* ordered Cu3In0.5Ga0.5 (P-6m2): BEEF-vdW average DOS within approximately ±0.4 eV of the Fermi level 0.310 states/eV per atom
* V3NbTa4C8 (Pmm2), substitutional Ge on the C site (site 4 of 6), 1 in 16: HISS average DOS within approximately ±0.4 eV of the Fermi level 0.239 states/eV per atom
* Ru2CaBGe2 (P4/mmm), neutral Ca-on-Ru antisite defect, 24-atom cell: HSE06 average DOS within approximately ±0.4 eV of the Fermi level 0.211 states/eV per atom
* AlZnBa4 (P4/mmm), neutral Al-on-Zn antisite defect, 24-atom cell: TM average DOS within approximately ±0.4 eV of the Fermi level 0.965 states/eV per atom
* InAlAg2La (P4/mmm): HSE06 average DOS within approximately ±0.4 eV of the Fermi level 0.488 states/eV per atom
* SnCdAsSb (R3m), substitutional Zn on the Cd site, 1 in 7: LDA average DOS within approximately ±0.4 eV of the Fermi level 0.122 states/eV per atom
* Al4PtCo2Ru (C2/m), substitutional Zn on the Co site, 1 in 8: r²SCAN (remark: doubtful) average DOS within approximately ±0.4 eV of the Fermi level 0.243 states/eV per atom, spin polarization P close to the Fermi level 15.48 %, total magnetic moment per cell 2.224 μB, largest local magnetic moment (spin contribution) 0.942 μB
* Sn3Zr5Si (P63/mcm), substitutional In on the Sn site, 1 in 12: r²SCAN average DOS within approximately ±0.4 eV of the Fermi level 0.584 states/eV per atom
* CuAg2 (P-3m1): HSE12 average DOS within approximately ±0.4 eV of the Fermi level 0.215 states/eV per atom
* Ni3TiCa2As4 (C222), substitutional Pb on the As site (site 3 of 3), 1 in 12: GGA-PBEsol (remark: doubtful: the average over energy may be far from the value at the Fermi level itself, and can even change the other way) average DOS within approximately ±0.4 eV of the Fermi level 0.488 states/eV per atom
* Ni12Pd2PtFe (Pmm2): optPBE-vdW average DOS within approximately ±0.4 eV of the Fermi level 1.456 states/eV per atom, spin polarization P close to the Fermi level -60.13 %, largest local magnetic moment (spin contribution) 2.845 μB
* CdYb2S4 (I41/amd), neutral Cd-on-S antisite defect, 28-atom cell: rev-vdW-DF2 (remark: doubtful: a label or description may not fit the structure that was computed) average DOS within approximately ±0.4 eV of the Fermi level 0.283 states/eV per atom
* AlRuMo (I4mm), substitutional Hg on the Al site, 1 in 9: optB88-vdW average DOS within approximately ±0.4 eV of the Fermi level 0.555 states/eV per atom
* Al3CoPtRu (P4mm): LAK average DOS within approximately ±0.4 eV of the Fermi level 0.300 states/eV per atom, spin polarization P close to the Fermi level 0.91 %, largest local magnetic moment (spin contribution) 0.850 μB
* manganese mononitride (Fm-3m), substitutional Cl on the N site, 1 in 16: r²SCAN (remark: not the ground state) average DOS within approximately ±0.4 eV of the Fermi level 0.477 states/eV per atom, spin polarization P close to the Fermi level 18.00 %, total magnetic moment per cell 54.49 μB, largest local magnetic moment (spin contribution) 3.448 μB
* CaPtP (P213), neutral N interstitial, 24-atom cell: GGA-PBEsol average DOS within approximately ±0.4 eV of the Fermi level 0.364 states/eV per atom